Simulation summary

Pca2₁ HfO2 with Ba on 6.25% and Ta on 12.5% of the cation sites, stress-free, Hf26Ta4Ba2O64 SQS supercell, one configuration; hybrid DFT (HSE06); mean static dielectric constant at fixed strain 24.8; low-frequency dielectric constant along [100], the long axis, at constant strain 21.6; clamped static relative permittivity along b 27.5; κ along the polar axis c (static, fixed strain) 25.2
gas-phase ion-pair dissociation e⁻ + PtCl2(CO)2 → PtCl(CO)2⁺ + Cl⁻ + e⁻; CCSD(T)//ωB97X-D3(BJ) (remark: not checked against measurements); minimum energy thermochemically required for the reaction at 0 K 8.23 eV
otherwise uncovered (110) surface of GaSb, reaction CH3* + H* → CH4(g) (recombinative desorption) at two bonded surface atoms (Ga-CH3 and Sb-H), surface supercell of 1.58 nm²; RPBE//r²SCAN+rVV10 (remark: not checked against measurements); overall reaction energy, products separated -0.85 eV; reaction energy ΔE before by-product desorption, products adsorbed -0.72 eV; desorption energy of the gaseous product -0.13 eV
intermediate of the gas-phase ligand exchange Rh(acac)(cod) + Al(CH3)2Cl → Rh(cod)Cl + Al(acac)(CH3)2, singlet, with both the old and the new bonds; acac: acetylacetonate, cod: 1,5-cyclooctadiene; ωB97X-D3(BJ); S − S(separated reactants) at 298 K and 1 bar -187.1 J/(mol K); overall charge on the first reactant's atoms by Hirshfeld (stockholder) partitioning 0.19 e
Rh(100)-adsorbed Rh(CH3C(O)CHC(CH2)O)(CO)2; rev-vdW-DF2; net Bader charge of the adsorbate -0.85 e; ΔΦ upon adsorption (1 adsorbate per 1.82 nm²) -0.21 eV; maximum harmonic vibrational wavenumber of the adsorbate 3082 cm-1
amorphous oxide of Ga and Zn in the atomic ratio 1:1, O atom (bonded to 2 Ga and 2 Zn; 2.88 Å from the defect) at interstitial H (charge -1; as a hydroxyl; nearest metals Zn at 2.5 Å, Zn at 2.6 Å, Zn at 3.0 Å, Ga at 3.0 Å and Zn at 3.2 Å); HSE06 on r²SCAN geometries (remark: such values missed their lab check; a learned potential made the glass; metals trap two of the electrons); ¹⁷O NMR quadrupolar coupling parameter C_Q -3.98 MHz
interstitial H at the (110) twin boundary in monoclinic HfO2, defect charge -1, 1 atom per 1.15 nm² of GB plane; DFT-PBEsol (remark: not checked against measurements; no finite-size charge correction); most negative segregation energy from an interstitial site in bulk HfO2 (negative if segregation is favoured) -0.43 eV
sapphire (aluminium oxide), substitutional Ca impurity at the Al site, charge +1, spin 1, about C1 symmetry, nucleus: O with 3 Al at 1.86 to 1.95 Å, 1 O at 2.14 Å and 1 Ca at 2.16 Å, 2.14 Å from the atom with the most spin; r²SCAN on HSE06 geometries (remark: in a test radical the isotropic part was over 25% off the all-electron value); isotropic ¹⁷O hyperfine constant A_iso -39.7 MHz; axial component of the ¹⁷O hyperfine tensor, (A∥ − A_iso)/2 -33.9 MHz
tantalum disilicide in P6222, vacancy-mediated Cd diffusion, Si-site substitutional–vacancy pair, vacancy also on the Si site; RPBE on r²SCAN geometries (remark: not checked against measurements); solute–vacancy binding enthalpy at 0 K (positive when the pair is bound) 0.15 eV
low-density a-InGaZnO4 (ρ = 5.53 g/cm³), Ga atom (neighbours O at 1.81, 1.82, 1.85 and 1.86 Å; nearest metal Ga at 3.08 Å; 3.98 Å from the defect) at an O vacancy holding one H (charge 0; as H on metal; the missing O was bonded to 1 Ga and 2 Zn; nearest metals Zn at 1.6 Å, Zn at 1.8 Å, Ga at 2.2 Å, Zn at 3.3 Å and Ga at 3.3 Å); HSE06 on r²SCAN geometries (remark: a learned potential made the glass; this form is never the stable one in HSE06); s-orbital spin population in the atom's PAW sphere 0.004 electrons; spin-up minus spin-down p occupancy of the atom's PAW sphere 0.005 electrons; d-orbital spin population in the atom's PAW sphere 0.001 electrons
monolayer of MoS2, one impact of a neutral 50 eV Ar atom, incident at 75° from the normal, on a line that passes 1.18 Å from S at the top and 0.63 Å from S at the top, slab at 0 K, depths below the host's highest atom, negative above it; r²SCAN molecular dynamics (remark: one trajectory, not a mean); potential energy gained by the system at time 122 fs 3.19 eV; potential energy gained by the system at time 165.6 fs 1.52 eV; potential energy gained by the system at time 205.8 fs 2.73 eV
Ge4SeS3 in P-1, In on Ge's site, an ordered alloy, on the 2i site with 3 S neighbours at a mean 2.44 Å, with the pure elements as reservoirs; rev-vdW-DF2 with HSE06 band edges (remark: not checked against measurements); midgap formation energy -0.14 eV; equilibrium charge state for a mid-gap Fermi level -1 e
α-quartz SiO2 in P3221, Ga on Si's site next to Sn on Si's site, charge 0, spin 1/2, about C1 symmetry, nucleus: Sn with 4 O at 1.89 to 2.00 Å, part of the defect, 2.0 Å from the atom with the most spin; r²SCAN on HSE06 geometries; N↑ − N↓ in the atom's Voronoi cell -0.009 electrons
tantalum(III) nitride in P-62m, substitutional Ti impurity at the Ta site, lowest-energy inequivalent site, rich limits bounded by the elemental phases or spontaneous vacancy formation, competing compounds not considered; optB86b-vdW on r²SCAN geometries (remark: not checked against measurements; may not be converged with the cell's size); heat of solution of bulk titanium at the Ta-rich limit -1.42 eV; heat of solution of bulk titanium at the N-rich limit -4.10 eV
Co-for-Ti substitution at the (131) twin boundary of C54-TiSi2, solute loading 2.74 atoms nm⁻², a the shortest axis, c the longest; PBEsol + Landauer transport (remark: the same calculation in r2SCAN missed its lab check on pure metals' clean boundaries; may not be converged); additional specific resistance due to the solute 0.21 fΩ m²; resistance-area product 2.13 fΩ m²; R̄ 57.0 %; Landauer conductance per unit area 0.2673 ×10¹⁵ S/m²
SiC in F-43m, interstitial Si at the Si core of the Lomer edge dislocation, Burgers vector 1/2⟨110⟩, line along ⟨110⟩, glide plane (001), core structure: 5/7 ring, one defect per 12.3 Å of line; HSE06 on r²SCAN geometries (remark: not checked against measurements; an electronic state is unsure; the crystal between the cell's cores is strongly sheared); most stable charge state at the dislocation core with the Fermi level at mid-gap 1 e; most stable charge state in the bulk with the Fermi level at mid-gap 3 e; (+2/+1) transition level above the bulk valence band maximum for the defect at the dislocation core 0.75 eV; (+1/0) transition level above the bulk valence band maximum for the defect at the dislocation core 1.30 eV; Fermi level above the bulk VBM at which the defect in the bulk changes between charge states +3 and +2 1.75 eV; Fermi level above the bulk VBM at which the defect in the bulk changes between charge states +2 and 0 1.85 eV
hafnium(III) nitride in Fm-3m, vacancy-mediated Cr diffusion, Hf-site substitutional–vacancy pair, vacancy also on the Hf site; DFT (r2SCAN) (remark: not checked against measurements); solute–vacancy binding enthalpy at 0 K (positive when the pair is bound) 0.16 eV
Ag(001) top electrode / P4mm BaTiO3(001) / SrO-terminated SrRuO3(001) bottom electrode stack under short-circuit conditions, 17 cation planes thick, ending in TiO2, cubic perovskite SrRuO3 and fcc Ag strained to fit the film, abrupt single-domain model, polarized away from the top interface, reached by spontaneous reversal from the opposite polarity, planes counted from the interface that the polarization points away from; r²SCAN+rVV10 (remark: not checked against measurements); average atoms-in-molecules (AIM) charge per cation in cation layer 13 2.29 e; average atoms-in-molecules (AIM) charge per cation in cation layer 14 1.56 e; average atoms-in-molecules (AIM) charge per cation in cation layer 15 2.29 e; average atoms-in-molecules (AIM) charge per cation in cation layer 16 1.56 e; average atoms-in-molecules (AIM) charge per cation in cation layer 17 2.27 e
a 5-atom Co cluster on bare monoclinic ZrO2(-111), lowest form found, unreacted with the surface; DFT-PBEsol (remark: the same calculation in r2SCAN+rVV10 missed its lab check; rests on an intact structure that is metastable against reacting with the surface); per-atom dissociation energy of the supported cluster into isolated adatoms 1.80 eV; dissociation energy for loss of one atom as an isolated adatom 2.44 eV
TiN(111) with a full layer of O on the sites of the next N layer and H on one O in three, band of the antisymmetric Ti-O stretch of O bonded to Mo and three Ti (one mode per cell) at the reacting site after the step O-H* + MoO2Cl2 → O-MoO2Cl* + HCl, simulation cell of 0.9 nm²; rev-vdW-DF2 (remark: not checked against measurements; an idealized termination; the product may have lower forms); out-of-plane IR intensity per cell 1.1 km/mol
germanium(II) telluride in R3m, polar rhombohedral structure, shear along [-1101] on (11-20), other stresses fully relaxed; DFT (r2SCAN); strain normal to the shear plane at 1.4% shear strain 0.1 %; strain normal to the shear plane at 3.5% shear strain 0.4 %; strain normal to the shear plane at 5.2% shear strain 1.1 %
otherwise H-covered Si(110), band of the umbrella of CH3 bonded to Si (one mode per cell) at the reacting site after the step SiH3CH3(g) → SiH2CH3* + H* (at two bonded surface atoms (bare Ge and bare Ge)), 1.3 nm² cell; r²SCAN+rVV10 (remark: not checked against measurements; the product may have lower forms); out-of-plane IR intensity per cell 3.6 km/mol
tetragonal SrTiO3 in I4/mcm, vacancy of O next to interstitial H, charge +1, on the O site with 2 Ti at 1.96 Å and 4 Sr at 2.67 to 2.85 Å, atom: O with 2 Ti at 1.85 to 2.02 Å and 4 Sr at 2.71 to 2.85 Å, 3.9 Å from the defect; PBEsol ΔSCF on r²SCAN geometries (remark: such values missed their lab check; the H fills the vacancy); O 1s binding energy shift with respect to the corresponding site in the pristine bulk 0.31 eV; O 1s binding energy minus its site-averaged value in the defect-free lattice 0.30 eV
beta-gallia, substitutional Co impurity at the Ga site, Ga site, CN = 6 (O), d_avg = 2.00 Å, M = 0 μB (q = 0), 1 μB (q = -1), metastable at q = -1; hybrid DFT (HSE06) (remark: the spin is unsure; a lower electronic state was found); (0/−) defect level above the top of the valence band 3.33 eV; (0/−) defect level below the bottom of the conduction band 0.88 eV
aluminium nitride in P63mc, S substituting for N at a mixed (a+c) threading dislocation, b = 1/3⟨11-23⟩, line direction [0001], slip plane (1-100), lowest-energy core found, one defect every 10.0 Å along the line; DFT (r2SCAN); distance between sulfur and its closest atom in the bulk, charge +1 2.21 Å; net charge on the sulfur atom from Löwdin population analysis, for the bulk defect with total charge +1 -0.24 e
H at an interstitial site in amorphous In-Ga-Zn oxide (In:Ga:Zn = 2:3:1 at. ratio), 174-atom supercell, sample 1; HSE06 + transition-state theory with r²SCAN prefactors (remark: a learned potential made the glass; the activation energy is too high, to judge by measurements); lg(D_0 / cm² s⁻¹), charge state +1, Arrhenius fit over 100–400 °C -0.8
Zn solute at the Σ5(310)[001] STGB in bcc W, solute coverage of one atom per 0.79 nm²; RPBE (remark: the same calculation in r2SCAN missed its lab check); min E_seg vs. substitutional solute in bulk W (E_seg < 0: segregation favored) -0.52 eV
rhombohedral perovskite lanthanum aluminum oxide, Al vacancy, spin-polarized, total moment 1 μB at charge state -2 and 0 μB at charge state -3; hybrid DFT (HSE06) (remark: one charge is never the lowest (negative U); the carrier changes its orbital on the way; from an extrapolated curve; such barriers missed their lab check, and real ones can be far lower); classical thermal barrier for hole capture from the 1D configuration-coordinate model, starting charge state -3 0.00 eV
gaseous ZrF(OH)2, name: fluorodihydroxozirconium; binary-encounter-Bethe (BEB) theory on G0W0 levels//ωB97X-D3(BJ) (remark: not checked against measurements); electron collisional ionisation rate coefficient in a Maxwellian plasma with kT_e = 2 eV 6.2e-16 m³/s; electron collisional ionisation rate coefficient in a Maxwellian plasma with kT_e = 3 eV 3.2e-15 m³/s; electron collisional ionisation rate coefficient in a Maxwellian plasma with kT_e = 5 eV 1.6e-14 m³/s; electron collisional ionisation rate coefficient in a Maxwellian plasma with kT_e = 10 eV 7.1e-14 m³/s
w-Zn0.67Mg0.33O with 4.17% Se on the anion sublattice, 0 GPa, Zn32Mg16O46Se2 quasirandom supercell, single configuration, one polar domain; DFT-PBEsol (remark: the same calculation in r2SCAN+rVV10 missed its lab check); piezoelectric charge constant d33 15.7 pm/V; piezoelectric charge constant d31 -7.2 pm/V; piezoelectric charge constant d15 -11.3 pm/V; effective piezoelectric coefficient d33,f of a clamped film along c 7.96 pm/V
aluminum monophosphide in F-43m, pure shear stress on the (111) plane in the [11-2] direction; DFT (r2SCAN); strain normal to the shear plane at 42% shear strain -2.6 %; strain normal to the shear plane at 45.5% shear strain -3.1 %; strain normal to the shear plane at 49% shear strain -3.8 %
gas-phase oxidative addition of CH3OH to Ru(CH2CHCH2)2 to form RuH(CH2CHCH2)2(CH3O); transition-state theory with Eckart tunneling on PBE0-D3(BJ)//ωB97X-D3(BJ) (remark: the same calculation in ωB97M-V missed its lab check on rates; may be far slower at low pressure); log10 k_HPL at 100 °C (k in cm³/molecule/s) -18.4; log10 k_HPL at 200 °C (k in cm³/molecule/s) -17.6; log10 k_HPL at 300 °C (k in cm³/molecule/s) -17.0; log10 k_HPL at 400 °C (k in cm³/molecule/s) -16.6